Computed values

crystal; system; method; remark; result
non-crystalline InGaZnO4; O atom (bonded to 1 In and 3 Zn at 1.95 to 2.08 Å), sample 5, generated by quenching, no defect introduced; LAK on r²SCAN geometries; "such values missed their lab check; a learned potential made the glass; the sign means little, as η is near 1"; C_Q (e²qQ/h) of ¹⁷O 2.13 MHz
amorphous phase of In-Ga-Zn-O with 4:2:3 cation stoichiometry; O atom (bonded to 1 In, 1 Ga and 1 Zn at 1.83 to 2.12 Å), sample 3, generated by quenching, no defect introduced; r2SCAN meta-GGA; "such values missed their lab check; a learned potential made the glass"; "C_Q (e²qQ/h) of ¹⁷O 4.51 MHz; asymmetry parameter of the nuclear quadrupole interaction 0.40"
amorphous phase of In-Ga-Zn-O with 10:1:1 cation stoichiometry; O atom (bonded to 3 In and 1 Zn at 1.95 to 2.23 Å) (the lower in coupling of 2 such), sample 2, generated by quenching, no defect introduced; LAK on r²SCAN geometries; "such values missed their lab check; a learned potential made the glass"; C_Q (e²qQ/h) of ¹⁷O -2.05 MHz
amorphous In-Zn-O with In:Zn = 1:2; "O atom (bonded to 1 In and 3 Zn; 2.33 Å from the defect) at an O vacancy (charge +2; the missing O was bonded to 1 In and 3 Zn; nearest metals Zn at 2.0 Å, Zn at 2.2 Å, In at 2.4 Å, Zn at 2.7 Å and Zn at 3.3 Å)"; HSE06 on r²SCAN geometries; "such values missed their lab check; a learned potential made the glass; includes a lasting rearrangement of the glass"; C_Q (e²qQ/h) of ¹⁷O 1.90 MHz
amorphous In-Zn-O with In:Zn = 1:1; O atom (bonded to 1 In and 3 Zn at 1.93 to 2.10 Å), sample 1, generated by quenching, no defect introduced; r2SCAN meta-GGA; "such values missed their lab check; a learned potential made the glass"; "C_Q (e²qQ/h) of ¹⁷O 1.64 MHz; asymmetry parameter of the nuclear quadrupole interaction 0.25"
amorphous phase of In-Ga-Zn-O with 5:1:6 cation stoichiometry; O atom (bonded to 2 In and 1 Zn at 1.94 to 2.08 Å), sample 3, generated by quenching, no defect introduced; r2SCAN meta-GGA; "such values missed their lab check; a learned potential made the glass; the sign means little, as η is near 1"; "C_Q (e²qQ/h) of ¹⁷O 4.15 MHz; asymmetry parameter of the nuclear quadrupole interaction 0.98"
amorphous In-Ga oxide (In:Ga = 3:1); "O atom (bonded to 3 In; 2.71 Å from the defect) at an O vacancy (charge 0; the missing O was bonded to 4 In; nearest metals In at 1.9 Å, In at 2.1 Å, In at 2.3 Å, In at 3.0 Å and Ga at 3.2 Å)"; LAK on r²SCAN geometries; "such values missed their lab check; a learned potential made the glass; it may ionize in a larger cell"; C_Q (e²qQ/h) of ¹⁷O 4.36 MHz